Computed values

Sc₄GeS₃ in I4/mmm, No. 139 (element: Sc) was studied in r2SCAN, where its electric field gradient V_zz at the Sc site equals -3.99 10²¹ V/m², its Sc quadrupolar asymmetry parameter η_Q equals 0.02, its nuclear quadrupole coupling constant of ⁴⁵Sc equals 21.24 MHz and its highest ⁴⁵Sc NQR frequency equals 4.55 MHz.